When the (Be$_{B}$ + Be$_{B}$) complex in c-BN (net charge 0 e) is calculated with r²SCAN (remark: such values missed their lab check; the ground state's spin is unsure), the initial-state N 1s core-level shift ΔE$_B$ with respect to the perfect crystal for the atom at 1.1 Å from the defect centre is -1.00 eV, the initial-state E$_B$(defective) − E$_B$(pristine) for N 1s, averaged over 4 atoms 2.1 Å from the defect center is -1.20 eV, the initial-state N 1s core-level binding-energy shift relative to the perfect crystal (single atom 2.8 Å from the defect center, lower value of the 2 inequivalent sites at that distance) is -0.49 eV and the initial-state N 1s core-level binding energy shift relative to the pristine crystal for an atom 2.8 Å from the defect center (higher value of 2 inequivalent site types at that distance) is -0.41 eV.